Calculations on the transition state of the gas-phase ligand exchange Ir(acac)(cod) + TiCl4 → Ir(cod)Cl + Ti(acac)Cl3 (singlet path, step 1 of 2; acac: acetylacetonate, cod: 1,5-cyclooctadiene) with ωB97X-D3(BJ) yield an Ir–O distance (bond broken in the reaction) of 2.11 Å, an Ir-O Mayer bond order (bond broken by the reaction) of 0.34, a Ti–Cl distance (bond broken in the reaction) of 2.32 Å, a Ti-Cl Mayer bond order (bond broken by the reaction) of 0.85, an Ir–Cl distance (bond formed in the reaction) of 2.51 Å and a MBO(Ir–Cl) for the bond formed during the reaction of 0.32.
With ωB97X-D3(BJ), we obtain for the transition state of the gas-phase silylation Ir(acac)3 + SiH4 → Ir(SiH3)(acac)2 + Hacac (singlet path; Hacac: acetylacetone (enol), acac: acetylacetonate) an Ir···O separation in the bond undergoing cleavage of 2.03 Å, a Mayer bond order of the breaking Ir–O bond of 0.61, a H···Si separation in the bond undergoing cleavage of 1.90 Å, a Mayer bond order of the breaking H–Si bond of 0.24, a length of the developing iridium–silicon bond of 2.39 Å and an Ir–Si Mayer bond order (forming bond) of 0.87.
Calculations on the transition state of the gas-phase ligand exchange Ir(hfac)(CO)2 + Al(CH3)3 → Ir(CH3)(CO)2 + Al(hfac)(CH3)2 (singlet path; hfac: hexafluoroacetylacetonate) with ωB97X-D3(BJ) yield an Ir···O separation in the bond undergoing cleavage of 2.09 Å, a Mayer bond order of the breaking Ir–O bond of 0.53, an Al···C separation in the bond undergoing cleavage of 2.02 Å, a Mayer bond order of the breaking Al–C bond of 0.89, a length of the developing iridium–carbon bond of 2.60 Å and an Ir–C Mayer bond order (forming bond) of 0.21.